{"compound": "Ag5O4Sb", "space_group": "C2/m, #12", "method": "r2SCAN", "field gradient Vzz (Sb) [×10²¹ V/m²]": -23.1, "field gradient's asymmetry (Sb)": 0.50, "quadrupole coupling size (Sb) [MHz]": 304, "highest NQR line (Sb) [MHz]": 87.2}
{"compound": "BiBr6PbRb", "space_group": "P-31c, #163", "method": "r2SCAN+rVV10", "field gradient Vzz (Rb) [×10²¹ V/m²]": 0.35, "field gradient's asymmetry (Rb)": 0.00, "quadrupole coupling size (Rb) [MHz]": 1.13, "highest NQR line (Rb) [MHz]": 0.564, "field gradient Vzz (Pb) [×10²¹ V/m²]": 2.10, "field gradient's asymmetry (Pb)": 0.00}
{"compound": "C6H4N2Se", "space_group": "P21/c, #14", "method": "r2SCAN+rVV10", "field gradient Vzz (Se) [×10²¹ V/m²]": -64.1, "field gradient's asymmetry (Se)": 0.70}
{"compound": "Ir6Sc5Zn", "space_group": "Immm, #71", "method": "r2SCAN", "field gradient Vzz (Zn) [×10²¹ V/m²]": -0.18, "field gradient's asymmetry (Zn)": 0.63, "quadrupole coupling size (Zn) [MHz]": 0.537, "highest NQR line (Zn) [MHz]": 0.151}
{"compound": "Co3Cu3Te8", "space_group": "R-3m, #166", "method": "r2SCAN", "field gradient Vzz (Co) [×10²¹ V/m²]": -2.62, "field gradient's asymmetry (Co)": 0.02, "quadrupole coupling size (Co) [MHz]": 26.6, "highest NQR line (Co) [MHz]": 5.71}
{"compound": "C12H15BrN2O2", "space_group": "P21/m", "method": "r2SCAN+rVV10", "field gradient Vzz (Br) [×10²¹ V/m²]": 84.6, "field gradient's asymmetry (Br)": 0.11, "quadrupole coupling size (Br) [MHz]": 632, "highest NQR line (Br) [MHz]": 316}
{"compound": "C39H32CuIOP2", "space_group": "P1", "method": "r2SCAN+rVV10", "field gradient Vzz (Cu) [×10²¹ V/m²]": 12.0, "field gradient's asymmetry (Cu)": 0.30, "quadrupole coupling size (Cu) [MHz]": 63.7, "highest NQR line (Cu) [MHz]": 32.3, "field gradient Vzz (O) [×10²¹ V/m²]": 16.5, "field gradient's asymmetry (O)": 0.73}
{"compound": "CeCl4I2K2", "space_group": "C2/m, #12", "method": "r2SCAN+rVV10", "field gradient Vzz (I) [×10²¹ V/m²]": 11.5, "field gradient's asymmetry (I)": 0.17, "quadrupole coupling size (I) [MHz]": 192, "highest NQR line (I) [MHz]": 57.2, "field gradient Vzz (Cl) [×10²¹ V/m²]": 2.16, "field gradient's asymmetry (Cl)": 0.19}
{"compound": "Sc13Sn2", "space_group": "P-1, #2", "method": "r2SCAN", "field gradient Vzz (Sn) [×10²¹ V/m²]": -4.03, "field gradient's asymmetry (Sn)": 0.46}
{"compound": "AuRh2Ta", "space_group": "Pmmn, #59", "method": "r2SCAN", "field gradient Vzz (Ta) [×10²¹ V/m²]": 3.61, "field gradient's asymmetry (Ta)": 0.99, "quadrupole coupling size (Ta) [MHz]": 277, "highest NQR line (Ta) [MHz]": 53.1, "field gradient Vzz (Rh) [×10²¹ V/m²]": -3.61, "field gradient's asymmetry (Rh)": 0.01}
{"compound": "F6FeLiSr", "space_group": "P21/c, #14", "method": "r2SCAN+U", "field gradient Vzz (Li) [×10²¹ V/m²]": -0.059, "field gradient's asymmetry (Li)": 0.66, "quadrupole coupling size (Li) [MHz]": 0.057, "highest NQR line (Li) [MHz]": 0.030, "field gradient Vzz (Sr) [×10²¹ V/m²]": -1.87, "field gradient's asymmetry (Sr)": 0.16}
{"compound": "AcCFN2", "space_group": "P21/m, #11", "method": "r2SCAN", "field gradient Vzz (Ac) [×10²¹ V/m²]": 28.4, "field gradient's asymmetry (Ac)": 0.05, "field gradient Vzz (C) [×10²¹ V/m²]": -4.13, "field gradient's asymmetry (C)": 0.01, "field gradient Vzz (F) [×10²¹ V/m²]": -1.96, "field gradient's asymmetry (F)": 0.70}
{"compound": "Hf4Rh2In5", "space_group": "P2/m", "method": "r2SCAN", "field gradient Vzz (Rh) [×10²¹ V/m²]": 10.6, "field gradient's asymmetry (Rh)": 0.46}
{"compound": "NiRhIrPt", "space_group": "P4mm", "method": "r2SCAN", "field gradient Vzz (Ni) [×10²¹ V/m²]": 2.50, "field gradient's asymmetry (Ni)": 0.00, "quadrupole coupling size (Ni) [MHz]": 9.79, "highest NQR line (Ni) [MHz]": 4.90, "field gradient Vzz (Rh) [×10²¹ V/m²]": -0.93, "field gradient's asymmetry (Rh)": 0.00}
{"compound": "Ag2La5Ni", "space_group": "Pbam, #55", "method": "r2SCAN", "field gradient Vzz (Ni) [×10²¹ V/m²]": -8.85, "field gradient's asymmetry (Ni)": 0.34, "quadrupole coupling size (Ni) [MHz]": 34.7, "highest NQR line (Ni) [MHz]": 17.7, "field gradient Vzz (Ag) [×10²¹ V/m²]": -9.63, "field gradient's asymmetry (Ag)": 0.87}
{"compound": "Zr3Ru4Al", "space_group": "Pmmm", "method": "r2SCAN", "field gradient Vzz (Al) [×10²¹ V/m²]": 1.01, "field gradient's asymmetry (Al)": 0.26, "quadrupole coupling size (Al) [MHz]": 3.58, "highest NQR line (Al) [MHz]": 1.06}